First-principles data

O_Ta in ε-TaN(10-11) (N termination, site depth 0.9 Å), O shifts off the site during geometry optimization; rev-vdW-DF2 (remark: this method missed its lab check on pure metals; a host atom moved far off its site; metastable, as the impurity lies over 1 eV lower away from the site; reference state: metastable, as the impurity lies over 1 eV lower away from the site); segregation energy E<sub>seg</sub> with respect to the same type of site at a depth of 3.3 Å (negative if this site is favoured) -1.76 eV
decomposition of adsorbed CCHCHC to adsorbed CHCHC and adsorbed atomic carbon over the Si-terminated (021) surface of C49-phase TiSi<sub>2</sub> (lattice constants a < c < b); rev-vdW-DF2 (remark: not checked against measurements); reaction energy at infinite separation of the adsorbed species -0.46 eV
the reaction Mo(NH)(CO)* → Mo(CO)* + NH* on Mo/N-terminated β-Mo2N(001); harmonic transition-state theory on RPBE//rev-vdW-DF2; log10 of the forward rate coefficient in s⁻¹ at 200 °C 4.1; log10 of the forward rate coefficient in s⁻¹ at 300 °C 5.8; log10 of the forward rate coefficient in s⁻¹ at 400 °C 7.0; log10 of the reverse rate coefficient in s⁻¹ per surface site at 300 °C, for unit coverages of the reacting species 9.1
transition state of the gas-phase protolysis NiCp2 + N2H4 → Ni(NH2NH)Cp + CpH, on the S = 1 surface; ωB97X-D3(BJ); breaking Ni–C bond length 2.51 Å; Mayer bond order of the scissile nickel–carbon bond 0.52; breaking H–N bond length 1.68 Å; Mayer bond order of the scissile hydrogen–nitrogen bond 0.17; r(Ni–N) for the bond being formed 1.91 Å; Mayer bond order (MBO) of the Ni–N bond being formed 0.80